Computed values

TaW$_4$ in I4/m, No. 87 by GGA-PBEsol => modulus of elasticity in shear 138 GPa, Young's modulus 360 GPa; vs measured: Ta0.2W0.8 (alloy, Im-3m): Young's modulus 321 GPa (polycrystal, powder metallurgy, read from smoothed curve)
beryllium tungstate in I$\bar{4}$, No. 82 by r²SCAN+rVV10 => modulus of elasticity in shear 11 GPa, Young's modulus 21 GPa
TaIrSn in F-43m by r²SCAN+rVV10 => modulus of elasticity in shear 85 GPa, Young's modulus 224 GPa
CaZr2O4 in Cmcm by r²SCAN => modulus of elasticity in shear 72 GPa, Young's modulus 189 GPa
KNaTa$_2$O$_6$ in Fm$\bar{3}$m, No. 225 by r²SCAN => modulus of elasticity in shear 129 GPa, Young's modulus 322 GPa
LaInPb$_6$ in Fm$\bar{3}$m, No. 225 by r²SCAN => modulus of elasticity in shear 12 GPa, Young's modulus 34 GPa
monoclinic cobalt metavanadate by r²SCAN+U+rVV10 => modulus of elasticity in shear 52 GPa, Young's modulus 134 GPa
BaRh$_2$Sb$_2$ in Pnma, No. 62 by r²SCAN+rVV10 => modulus of elasticity in shear 38 GPa, Young's modulus 95 GPa
Ni$_9$CdInSnN$_3$ in P3m1, No. 156 by r²SCAN => modulus of elasticity in shear 71 GPa, Young's modulus 190 GPa
Ni$_2$SiAs in P2$_1$/m, No. 11 by r²SCAN => modulus of elasticity in shear 53 GPa, Young's modulus 142 GPa
SrHgTe2 in Pnnm by r²SCAN => modulus of elasticity in shear 10 GPa, Young's modulus 25 GPa
Ac4TeSeS4 in P-3m1, #164 by r²SCAN+rVV10 => modulus of elasticity in shear 23 GPa, Young's modulus 61 GPa